DFT results

When a freestanding anatase-phase (I41/amd) TiO2 nanosheet with (001) faces and 6 cation layers (bare) is calculated with LDA on r²SCAN+rVV10 geometries (remark: not checked against measurements; these methods wrongly put other TiO2 phases below rutile), the relative energy E_rel (bulk P42/mnm rutile = 0) is 357.9 meV per cation and the E_rel of the parent bulk (ref. bulk rutile, P42/mnm) is -35.8 meV per cation.